First-principles data

formula; symmetry; theory; result
cubic Ni2Zn11; I-43m; r2SCAN; "shortest Ni–Zn bond length 2.52 Å; shortest Zn–Zn distance 2.56 Å"
rhombohedral TiPt2Al4; R-3m; r2SCAN; "shortest Pt–Al bond length 2.52 Å; shortest Ti–Al bond length 2.73 Å"
orthorhombic HfTi5Fe6; Cmmm; r2SCAN; "shortest Ti–Fe bond length 2.53 Å; shortest Hf–Fe bond length 2.60 Å"
tetragonal NdRh2Ge2; I4/mmm; r2SCAN; "shortest Rh–Ge bond length 2.45 Å; shortest Nd–Ge bond length 3.22 Å"
rhombohedral ScMg3Cu8; R3m; r2SCAN; "shortest Cu–Cu distance 2.46 Å; shortest Mg–Cu bond length 2.86 Å; shortest Sc–Cu bond length 2.88 Å"
cubic Cs2RbGdF6; Fm-3m; r2SCAN; "shortest Gd–F bond length 2.21 Å; shortest Rb–F bond length 2.66 Å; shortest Cs–F bond length 3.45 Å"
C11H11ClN2O2S; P-1; r2SCAN+rVV10; "shortest H–N bond length 1.01 Å; shortest C–H bond length 1.08 Å; shortest C–N bond length 1.32 Å; shortest C–O bond length 1.35 Å; shortest C–C distance 1.36 Å; shortest C–S bond length 1.72 Å"
rhombohedral Cs4EuBr6; R-3c; r2SCAN+rVV10; "shortest Eu–Br bond length 3.01 Å; shortest Cs–Br bond length 3.56 Å"
C9H7Cl2NO; P-1; r2SCAN+rVV10; "shortest H–O bond length 1.00 Å; shortest H–N bond length 1.05 Å; shortest C–H bond length 1.08 Å; shortest C–N bond length 1.33 Å; shortest C–O bond length 1.33 Å; shortest C–C distance 1.37 Å"
orthorhombic Ca5GeBi2; Pnma; r2SCAN+rVV10; "shortest Ca–Ge bond length 2.93 Å; shortest Ca–Bi bond length 3.27 Å"
tetragonal YCoNiGe2; I-4m2; r2SCAN; "shortest Co–Ge bond length 2.34 Å; shortest Ni–Ge bond length 2.34 Å; shortest Y–Ge bond length 3.11 Å"
orthorhombic VFe3Ga; Cmcm; r2SCAN; "shortest Fe–Fe distance 2.45 Å; shortest V–Fe bond length 2.51 Å; shortest Fe–Ga bond length 2.54 Å"
monoclinic CmAtBr2; C2/m; r2SCAN+rVV10; "shortest Cm–Br bond length 2.86 Å; shortest Cm–At bond length 3.17 Å"
Ca2Fe(BO3)2; C2/m; r2SCAN+U; "shortest B–O bond length 1.35 Å; shortest Fe–O bond length 2.09 Å; shortest Ca–O bond length 2.43 Å"
monoclinic Sr6ZnRu2O12; C2/m; r2SCAN; "shortest Ru–O bond length 1.88 Å; shortest Zn–O bond length 2.05 Å; shortest Sr–O bond length 2.39 Å"
monoclinic NaCrV2O7; C2; r2SCAN+U; "shortest V–O bond length 1.68 Å; shortest Cr–O bond length 1.97 Å; shortest Na–O bond length 2.25 Å"
orthorhombic La2FeC; Immm; r2SCAN+rVV10; "shortest Fe–C bond length 1.88 Å; shortest La–C bond length 2.58 Å"
Cs2CuAuCl6; I4/mmm; r2SCAN+rVV10; "shortest Cu–Cl bond length 2.17 Å; shortest Au–Cl bond length 2.36 Å; shortest Cs–Cl bond length 3.59 Å"
cubic Cu5MgO8; F-43m; r2SCAN; "shortest Cu–O bond length 1.93 Å; shortest Mg–O bond length 1.95 Å"
Co3IrTe8; C2/m; r2SCAN+rVV10; "shortest Co–Te bond length 2.54 Å; shortest Ir–Te bond length 2.63 Å"
rhombohedral chromium trifluoride; R-3; r2SCAN+U+rVV10; shortest Cr–F bond length 1.92 Å
Ca2HfTaP4; P2/m; r2SCAN; "shortest Ta–P bond length 2.57 Å; shortest Hf–P bond length 2.63 Å; shortest Ca–P bond length 2.82 Å"
Rb3SI; Pnma; r2SCAN+rVV10; "shortest Rb–S bond length 3.13 Å; shortest Rb–I bond length 3.62 Å"
KUPuBr6; P-31c; r2SCAN+U; "shortest U–Br bond length 2.94 Å; shortest Pu–Br bond length 3.02 Å; shortest K–Br bond length 3.32 Å"
monoclinic Rb6BrCl2F3; C2/m; r2SCAN+rVV10; "shortest Rb–F bond length 2.83 Å; shortest Rb–Cl bond length 3.22 Å; shortest Rb–Br bond length 3.28 Å"
tetragonal Sr2NiPd3As4; P-4m2; r2SCAN; "shortest Ni–As bond length 2.51 Å; shortest Pd–As bond length 2.51 Å; shortest Sr–Ni bond length 3.32 Å"
K2PaBr2Cl4; I4/mmm; r2SCAN+rVV10; "shortest Pa–Cl bond length 2.62 Å; shortest Pa–Br bond length 2.81 Å; shortest K–Br bond length 3.63 Å"
C10H18N8S2; C2/c; r2SCAN+rVV10; "shortest C–H bond length 1.09 Å; shortest N–N distance 1.29 Å; shortest C–N bond length 1.33 Å; shortest C–S bond length 1.72 Å"
orthorhombic Cs2Pu2Cl7; Cmmm; r2SCAN+rVV10; "shortest Pu–Cl bond length 2.86 Å; shortest Cs–Cl bond length 3.33 Å"
orthorhombic B3N3H3Br3; Pnma; r2SCAN+rVV10; "shortest N–H bond length 1.01 Å; shortest B–N bond length 1.42 Å; shortest B–Br bond length 1.94 Å"
monoclinic BaPd3As2; C2/m; r2SCAN; "shortest Pd–As bond length 2.46 Å; shortest Ba–As bond length 3.36 Å"
orthorhombic Ca2Ga5Ge; Cmcm; r2SCAN; "shortest Ga–Ge bond length 2.47 Å; shortest Ga–Ga distance 2.51 Å; shortest Ca–Ga bond length 3.07 Å; shortest Ca–Ge bond length 3.15 Å"